Simulation summary

Formula	Space group	Method	Calculated band gap [eV]
Al₂₄CoY₇O₄₈	C2, no. 5	HSE06	2.6